[transition-state theory on optB88-vdW//r2SCAN+rVV10] bare TiN(100) slab, reaction MoO2Cl2 → MoO2Cl* + Cl* at a full inhibitor layer of CF3C2H4SH (bound by CF3C2H4SH → C3H4SF3* + ½ H2; 5.6 per nm²), 1.78 nm² cell, gas at 10 Pa (remark: not checked against measurements; from a constrained structure, not a true saddle; its electronic state is in doubt; the top may be a constrained point on the way into the layer; with estimated vibrations): log10 of the first-order rate constant for reaction of the adsorbed species, in s⁻¹, at 400 °C = -17.0
[transition-state theory on optB88-vdW//r2SCAN+rVV10] bare molybdenum(110), reaction Mo(CO)6 → Mo(CO)5* + CO* at a full inhibitor layer of acetic acid (bound by AcOH → C2H3O* + O* + ½ H2; 3.9 per nm²), 1.54 nm² cell, gas at 10 Pa (remark: not checked against measurements; from a constrained structure, not a true saddle; other bonds change too; with estimated vibrations): log10 of the first-order rate constant for reaction of the adsorbed species, in s⁻¹, at 250 °C = -3.2
[transition-state theory on ωB97M-V//r2SCAN+rVV10] amorphous HfO2 with 6.7 OH/nm², reaction [C4H4N]* + Hf(NMe2)4 → NMe2* + [C4H4N]Hf(NMe2)3 (Hf(NMe2)4 = tetrakis(dimethylamido)hafnium) at a full inhibitor layer of pyrrole (bound by pyrrole + OH* → C4H4N* + H2O; 3.3 per nm²), less one molecule per cell,, 1.19 nm² cell, gas at 10 Pa (remark: not checked against measurements; from a constrained structure, not a true saddle; one patch of a glass that a learned potential made; the products lie above the transition state; with estimated vibrations): log10 of the first-order rate constant for reaction of the adsorbed species, in s⁻¹, at 250 °C = 2.6
[transition-state theory on rev-vdW-DF2//r2SCAN+rVV10] Si(110), with one H on each top Si atom, reaction Si-H* + Hf(MeCp)2Me(OMe) → Si-Hf(MeCp)2Me* + MeOH (Hf(MeCp)2Me(OMe) = methoxo(methyl)bis(methylcyclopentadienyl)hafnium), 1.25 nm² cell, gas at 10 Pa (remark: this method missed its lab check on sticking probabilities; a lower path may exist; the saddle may be that of another motion; with estimated vibrations): log10 of the first-order rate constant for reaction of the adsorbed species, in s⁻¹, at 250 °C = -10.0
[transition-state theory on r2SCAN+rVV10] bare tungsten(110), reaction [C6H13S]* + HfCp(NMe2)3 → NMe2* + [C6H13S]Hf(C5H5)(NMe2)2 (HfCp(NMe2)3 = (cyclopentadienyl)tris(dimethylamido)hafnium) at a full inhibitor layer of hexanethiol (bound by HexSH → C6H13S* + ½ H2; 6.1 per nm²), 1.48 nm² cell, gas at 10 Pa (remark: not checked against measurements; from a constrained structure, not a true saddle; with estimated vibrations): log10 of the first-order rate constant for reaction of the adsorbed species, in s⁻¹, at 250 °C = -126.9
[transition-state theory on rev-vdW-DF2//r2SCAN+rVV10] Si0.5Ge0.5(100)-2×1 surface with one chlorine atom bonded to each end of every dimer, reaction SiH3Cl → SiH3* + Cl* (opening one of the surface's Si-Ge bonds), 1.22 nm² cell, gas at 10 Pa (remark: this method missed its lab check on sticking probabilities; a lower path may exist; one random arrangement of the alloy; with estimated vibrations): log10 of the first-order rate constant for reaction of the adsorbed species, in s⁻¹, at 250 °C = -10.5
[transition-state theory on ωB97M-V//r2SCAN+rVV10] F-terminated amorphous SiO2 (4.1 F nm⁻²), reaction F* + MoOCl4 → MoOFCl4* (bound by one of its O in the place of that F), 1.45 nm² cell, gas at 10 Pa (remark: r2SCAN+rVV10 missed its lab check on sticking probabilities; one patch of a glass that a learned potential made; the slab has a lower form; with estimated vibrations): log10 of the first-order rate constant for reaction of the adsorbed species, in s⁻¹, at 250 °C = -4.5
[transition-state theory on optB88-vdW//r2SCAN+rVV10] amorphous Ta2O5 with 4.7 OH per nm², carrying the product of O-H* + MoO2Br2 → O-MoO2Br* + HBr, reaction MoO2Br* + H2 → MoHOBr(OH)*, 1.27 nm² cell, gas at 10 Pa (remark: not checked against measurements; one patch of a glass that a learned potential made; the precursor's own reaction is doubtful; the reference surface relaxed to a lower form; the slab has a lower form; with estimated vibrations): log10 of the first-order rate constant for reaction of the adsorbed species, in s⁻¹, at 250 °C = -6.0
[transition-state theory on optB88-vdW//r2SCAN+rVV10] ZnO(0001) (wurtzite, hydroxylated, bridging OH 5.6/nm²), reaction MoCl5 → MoCl4* + Cl* at a full inhibitor layer of (dimethylamino)trimethylsilane (bound by SiMe3(NMe2) + H* → SiC3H9* + C2H7N; 2.8 per nm²), 1.44 nm² cell, gas at 10 Pa (remark: not checked against measurements; from a constrained structure, not a true saddle; the polar slab has an unscreened field; the top may be a constrained point on the way into the layer; with estimated vibrations): log10 of the first-order rate constant for reaction of the adsorbed species, in s⁻¹, at 400 °C = 5.0
[transition-state theory on HSE06-D3(BJ)//r2SCAN+rVV10] hydroxylated monoclinic ZrO2 (-111) surface with a bridging OH density of 4.5 nm⁻², reaction O-[C5H13O2Si]* + MoCl5 → O-MoCl4* + [C5H13O2Si]Cl* at a full inhibitor layer of trimethoxy(propyl)silane (bound by Si(nPr)(OMe)3 + H* → SiC5H13O2* + CH4O; 2.3 per nm²), less one molecule per cell,, 1.33 nm² cell, gas at 10 Pa (remark: not checked against measurements; an unconfirmed saddle; other bonds change too; with estimated vibrations): log10 of the first-order rate constant for reaction of the adsorbed species, in s⁻¹, at 400 °C = 6.4
[transition-state theory on rev-vdW-DF2//r2SCAN+rVV10] OH-terminated a-MoO3 (4.1 OH/nm²) as a model for molybdenum native oxide, reaction O-H* + Mo(C6H6)2 → O-Mo(C6H6)(C6H6·H)*, 1.46 nm² cell, gas at 10 Pa (remark: this method missed its lab check on sticking probabilities; a higher saddle may lie on the way; a lower path may exist; a structure isn't fully relaxed; an unconfirmed saddle; an upper limit; one patch of a glass that a learned potential made; with estimated vibrations): log10 of the first-order rate constant for reaction of the adsorbed species, in s⁻¹, at 250 °C = 4.8
[transition-state theory on rev-vdW-DF2//r2SCAN+rVV10] Si-H/NH-terminated β-Si3N4(0001) (6.0 and 6.0 nm⁻², respectively), reaction N-H* + Ru(tmm)(CO)3 → N-Ru(CO)3(tmm·H)* (Ru(tmm)(CO)3 = tricarbonyl(trimethylenemethane)ruthenium), 1.50 nm² cell, gas at 10 Pa (remark: this method missed its lab check on sticking probabilities; with estimated vibrations): log10 of the first-order rate constant for reaction of the adsorbed species, in s⁻¹, at 250 °C = -16.0
[transition-state theory on optB88-vdW//r2SCAN+rVV10] bare ruthenium(10-10), reaction [C5H14NSi]* + Hf(NMe2)4 → NMe2* + [C5H14NSi]Hf(NMe2)3* (Hf(NMe2)4 = tetrakis(dimethylamido)hafnium) at a full inhibitor layer of (dimethylamino)trimethylsilane (bound by SiMe3(NMe2) → SiC5H14N* + ½ H2; 2.2 per nm²), 0.92 nm² cell, gas at 10 Pa (remark: not checked against measurements; a structure isn't fully relaxed; crowded by its periodic images; from a constrained structure, not a true saddle; its electronic state is in doubt; r2SCAN+rVV10's magnetism here may be an artefact; with estimated vibrations): log10 of the first-order rate constant for reaction of the adsorbed species, in s⁻¹, at 250 °C = -24.1
[transition-state theory on HSE06-D3(BJ)//r2SCAN+rVV10] a-Al2O3 (7.2 OH/nm²) bearing O-Ru(C6H6)(chd·H)* formed by O-H* + Ru(C6H6)(chd) → O-Ru(C6H6)(chd·H)*, reaction Ru(C6H6)(chd·H)* + H2 → RuH(C6H6)* + chd·H2, 1.11 nm² cell, gas at 10 Pa (remark: not checked against measurements; a higher saddle may lie on the way; a lower path may exist; one patch of a glass that a learned potential made; the slab has a lower form): log10 of the first-order rate constant for reaction of the adsorbed species, in s⁻¹, at 250 °C = 4.4
[transition-state theory on rev-vdW-DF2//r2SCAN+rVV10] wz-CoO(0001) with 5.7 bridging OH nm⁻², as a model of the native oxide on cobalt, reaction Mo(cht)(CO)3 → Mo(cht)(CO)2* + CO (Mo(cht)(CO)3 = tricarbonyl(cycloheptatriene)molybdenum), 1.40 nm² cell, gas at 10 Pa (remark: this method missed its lab check on sticking probabilities; an approximate top, which may be no true saddle; includes a rearrangement of the surface; the adsorbed molecule has a nearly broken bond; the saddle may be that of another motion; this method nearly closes the oxide's gap): log10 of the first-order rate constant for reaction of the adsorbed species, in s⁻¹, at 250 °C = 6.2
[transition-state theory on optB88-vdW//r2SCAN+rVV10] bare W2N(001) with the tetragonal β-Mo2N structure, reaction Hf(NMe2)4 → Hf(NMe2)3* + NMe2* (Hf(NMe2)4 = tetrakis(dimethylamido)hafnium), 1.46 nm² cell, gas at 10 Pa (remark: r2SCAN+rVV10 missed its lab check on sticking probabilities; its electronic state is in doubt; the saddle may be that of another motion; the slab has a lower form; with estimated vibrations): log10 of the first-order rate constant for reaction of the adsorbed species, in s⁻¹, at 250 °C = 8.4